{"compound": "tetragonal CdSiP₂", "space_group": "I4̄2d", "method": "r2SCAN+rVV10", "volumetric mass density [g/cc]": 3.99, "energy above the convex hull of competing phases [meV atom⁻¹]": -121, "cohesive energy Ec [eV/atom]": 3.59, "expt.": "density 3.97 g/cm³ (298 K, pycnometry)"}
{"compound": "PrAgAsP", "space_group": "P21/m", "method": "r2SCAN+rVV10", "volumetric mass density [g/cc]": 6.87, "energy above the convex hull of competing phases [meV atom⁻¹]": 16, "Fermi-level density of states [per eV per atom]": 0.09}
{"compound": "monoclinic Y₄C₂Cl₅", "space_group": "C2/m", "method": "r2SCAN+rVV10", "volumetric mass density [g/cc]": 3.88, "energy above the convex hull of competing phases [meV atom⁻¹]": 63, "cohesive energy Ec [eV/atom]": 5.50, "Fermi-level density of states [per eV per atom]": 0.16}
{"compound": "orthorhombic LaThCo₄", "space_group": "Pmmm", "method": "r2SCAN", "volumetric mass density [g/cc]": 8.74, "energy above the convex hull of competing phases [meV atom⁻¹]": 57, "cohesive energy Ec [eV/atom]": 4.83, "Fermi-level density of states [per eV per atom]": 0.66}
{"compound": "orthorhombic La₂AgN", "space_group": "Cmcm", "method": "r2SCAN", "volumetric mass density [g/cc]": 7.28, "energy above the convex hull of competing phases [meV atom⁻¹]": 21, "cohesive energy Ec [eV/atom]": 4.76, "Fermi-level density of states [per eV per atom]": 0.68}
{"compound": "Ba3Hf2Se7", "space_group": "I4/mmm", "method": "r2SCAN+rVV10", "volumetric mass density [g/cc]": 6.18, "energy above the convex hull of competing phases [meV atom⁻¹]": 50, "cohesive energy Ec [eV/atom]": 5.22}
{"compound": "cubic MgPt", "space_group": "P2₁3", "method": "r2SCAN", "volumetric mass density [g/cc]": 11.36, "cohesive energy Ec [eV/atom]": 4.45, "Fermi-level density of states [per eV per atom]": 0.383}
{"compound": "monoclinic DyNi₃As₂", "space_group": "C2/m", "method": "r2SCAN", "volumetric mass density [g/cc]": 9.25, "energy above the convex hull of competing phases [meV atom⁻¹]": 4, "Fermi-level density of states [per eV per atom]": 0.48}